First-principles data

1. Ti2CuGa in P4/mmm: DFT-r2SCAN Ti 3d orbital occupancy per atom 2.9, Ti 3d-band center vs. EF (occupied states) -1.71 eV, Cu 3d orbital occupancy per atom 9.6, Cu 3d-band center vs. EF (occupied states) -3.35 eV, Ga 4s orbital occupancy per atom 1.3, Ga 4s-band center vs. EF (occupied states) -6.97 eV
2. Ca2NiPdZn in Imm2: DFT-r2SCAN Ni 3d orbital occupancy per atom 9.1, Ni 3d-band center vs. EF (occupied states) -1.40 eV, Pd 4d orbital occupancy per atom 9.6, Pd 4d-band center vs. EF (occupied states) -3.19 eV, Zn 3d orbital occupancy per atom 10, Zn 3d-band center vs. EF (occupied states) -7.27 eV
3. Zr3Mn3Ge2Si in P-62m: DFT-r2SCAN Ge 4p orbital occupancy per atom 3.3, Ge 4p-band center vs. EF (occupied states) -2.96 eV, Si 3p orbital occupancy per atom 3.3, Si 3p-band center vs. EF (occupied states) -3.37 eV
4. AgAuTe in F-43m: DFT-r2SCAN Te 5p orbital occupancy per atom 4.5, Te 5p-band center vs. EF (occupied states) -3.57 eV
5. SrSi in Cmcm: DFT-r2SCAN Si 3p orbital occupancy per atom 3.6, Si 3p-band center vs. EF (occupied states) -2.42 eV
6. C14H13Cl2NO3 in P-1: r²SCAN+rVV10 N 2p orbital occupancy per atom 3.2, centre of gravity of the occupied N 2p states with respect to the top of the valence band -3.65 eV, Cl 3p orbital occupancy per atom 5.1, centre of gravity of the occupied Cl 3p states with respect to the top of the valence band -3.71 eV
7. Ac2NI2Cl in Ibam: r²SCAN+rVV10 I 5p orbital occupancy per atom 5.2, centre of gravity of the occupied I 5p states with respect to the top of the valence band -1.91 eV, Cl 3p orbital occupancy per atom 5.2, centre of gravity of the occupied Cl 3p states with respect to the top of the valence band -3.76 eV
8. RhPdSn in P6_3/mmc: DFT-r2SCAN Sn 5p orbital occupancy per atom 2.5, Sn 5p-band center vs. EF (occupied states) -4.04 eV
9. Ba3Bi2ScO9 in P-3m1: DFT-r2SCAN Sc 3d orbital occupancy per atom 1.2, Sc 3d-band center vs. EF (occupied states) -3.77 eV, O 2p orbital occupancy per atom 5.1, O 2p-band center vs. EF (occupied states) -3.20 eV
10. Sc3AuAl3Ge2 in P-62m: DFT-r2SCAN Sc 3d orbital occupancy per atom 1.9, Sc 3d-band center vs. EF (occupied states) -2.32 eV, Au 5d orbital occupancy per atom 9.5, Au 5d-band center vs. EF (occupied states) -6.69 eV, Al 3p orbital occupancy per atom 2.4, Al 3p-band center vs. EF (occupied states) -4.33 eV
11. Nb3V3Sb2 in R32: DFT-r2SCAN Nb 4d orbital occupancy per atom 4.5, Nb 4d-band center vs. EF (occupied states) -2.00 eV, V 3d orbital occupancy per atom 4.0, V 3d-band center vs. EF (occupied states) -1.38 eV, Sb 5s orbital occupancy per atom 1.4, Sb 5s-band center vs. EF (occupied states) -10.73 eV
12. SrAuScTe3 in P2_1/m: r²SCAN+rVV10 Au 5d orbital occupancy per atom 9.8, centre of gravity of the occupied Au 5d states with respect to the top of the valence band -4.49 eV, Sc 3d orbital occupancy per atom 1.7, centre of gravity of the occupied Sc 3d states with respect to the top of the valence band -2.67 eV, Te 5s orbital occupancy per atom 1.8, centre of gravity of the occupied Te 5s states with respect to the top of the valence band -11.39 eV